{"formula": "tetragonal NiAl2O4 (nickel aluminum oxide)", "sg": "#141", "xc": "rMS-RPBEl", "density of states within about 0.4 eV of the Fermi level [states/eV per atom]": 0.429, "spin polarisation near the Fermi level [%]": -100, "largest spin moment on one atom [μB]": 1.645}
{"formula": "hexagonal LaSF (lanthanum fluoride sulfide)", "sg": "#194", "case": "neutral interstitial S, 24-atom simulation cell, with respect to the elemental phases", "xc": "SevenNet-0 (machine-learned potential)", "formation energy [eV]": 1.08}
{"formula": "CrTiZrN3", "sg": "I4mm", "case": "neutral Cr-on-Zr antisite, 30-atom cell, from the pure elements", "xc": "r2SCAN+rVV10", "formation energy [eV]": 2.25}
{"formula": "tetragonal Zn2Sr3Ba", "sg": "#99", "case": "substitutional K impurity at the Sr site (13-fold site), 1 in every 12 substituted", "xc": "HSE06", "density of states within about 0.4 eV of the Fermi level [states/eV per atom]": 0.820}
{"formula": "cubic BiNiAu", "sg": "#216", "case": "substitutional Al impurity at the Ni site, 1 in every 8 substituted", "xc": "HSE06", "remark": "doubtful", "density of states within about 0.4 eV of the Fermi level [states/eV per atom]": 0.361}
{"formula": "rocksalt magnesia", "case": "substitutional Se impurity at the Mg site, 1 in every 27 substituted", "xc": "HSE06", "theoretical gap between filled and empty levels [eV]": 2.232, "net spin moment of the cell [μB]": 2, "largest spin moment on one atom [μB]": 0.705}
{"formula": "hexagonal CuFe3Sc2", "sg": "#194", "xc": "MACE-MPA-0 (machine-learned potential)", "volume [Å³/atom]": 14.5}
{"formula": "triclinic BaAs2Te2Se6(1 1 0) surface", "sg": "#2", "case": "film thickness 8.6 Å", "xc": "PBEsol", "surface energy [J/m2]": 0.17}
{"formula": "Zr5InPb3", "sg": "P63/mcm", "case": "Zn substituting for In, 1 in 4", "xc": "optPBE-vdW", "density of states within about 0.4 eV of the Fermi level [states/eV per atom]": 0.704}
{"formula": "hexagonal AlSc3N2", "sg": "#194", "case": "neutral N-site vacancy, 48-atom simulation cell, with respect to the elemental phases", "xc": "OFR2", "remark": "doubtful: it includes the strain energy of another functional's geometry", "formation energy [eV]": 4.88}
{"formula": "MgCd2HgTe4", "sg": "I-4", "case": "As substituting for Te, 1 in 16", "xc": "r2SCAN", "remark": "doubtful", "net spin moment of the cell [μB]": 0.250, "largest spin moment on one atom [μB]": 0.060}
{"formula": "tetragonal Al2AgNaSe4", "sg": "#82", "xc": "r2SCAN", "formation energy [eV/atom]": -0.97}
{"formula": "orthorhombic VSe5", "sg": "#63", "case": "atomically thin sheet, layer count 1", "xc": "HSE06+D3(BJ)", "largest spin moment on one atom [μB]": 1.391}
{"formula": "tetragonal Ag5MgSr(1 0 0) surface", "sg": "#119", "case": "film thickness 3.6 Å", "xc": "r2SCAN+SOC", "remark": "doubtful: it includes the strain energy of another functional's geometry", "surface energy [J/m2]": 0.95}
{"formula": "SrCaSi4", "sg": "I-4m2", "case": "(100) surface, 8.6 Å film", "xc": "HSE06", "density of states within about 0.2 eV of the Fermi level [states/eV per atom]": 0.272}
{"formula": "tetragonal Ir2Sc3Mg(1 1 0) surface", "sg": "#123", "case": "film thickness 8.8 Å", "xc": "PBEsol", "surface energy [J/m2]": 1.47}
{"formula": "tetragonal NiPt3Fe2(1 1 0) surface", "sg": "#123", "case": "film thickness 7.6 Å", "xc": "vdW-DF-C09", "density of states within about 0.2 eV of the Fermi level [states/eV per atom]": 1.281, "spin polarisation near the Fermi level [%]": -56.05, "largest spin moment on one atom [μB]": 3.224}
{"formula": "V6TeSe3", "sg": "Amm2", "xc": "PET-OMat-S (machine-learned potential)", "remark": "doubtful: it includes the strain energy of another functional's geometry", "formation energy [eV/atom]": -0.43}
{"formula": "trigonal Ag2Pt3(0001) surface", "sg": "#164", "case": "film thickness 11.8 Å", "xc": "r2SCAN", "work function [eV]": 5.90}
{"formula": "tetragonal Ta2La2O5Se2", "sg": "#139", "case": "neutral interstitial La, 33-atom simulation cell, with respect to the elemental phases", "xc": "vdW-DF3-opt2", "remark": "doubtful: it includes the strain energy of another functional's geometry", "formation energy [eV]": -1.53}
{"formula": "Y3Sc2GaN6", "sg": "Cm", "case": "C substituting for N (next to 2 Ga, 3 Sc and 1 Y), 1 in 18", "xc": "r2SCAN", "lattice constant a [Å]": 14.62, "lattice constant b [Å]": 3.342, "lattice constant c [Å]": 6.746, "mean distance from the doped site to its 6 nearest neighbours [Å]": 2.312, "change in volume per atom [%]": 0.920}
{"formula": "monoclinic Al5NiCuRu3", "sg": "#6", "xc": "LDA", "density of states within about 0.4 eV of the Fermi level [states/eV per atom]": 0.291}
{"formula": "cubic La4Se3S", "sg": "#221", "xc": "r2SCAN", "density [g/cm³]": 6.166, "mean distance to the nearest neighbour [Å]": 3.028, "lattice constant a [Å]": 6.056, "mean distance from S to its 6 nearest neighbours [Å]": 3.028, "mean distance from Se to its 6 nearest neighbours [Å]": 3.028}
{"formula": "Ni2Au3CuSn6", "sg": "P-31m", "case": "Li substituting for Au (next to 2 Ni and 6 Sn), 1 in 9", "xc": "BEEF-vdW", "density of states within about 0.4 eV of the Fermi level [states/eV per atom]": 0.447}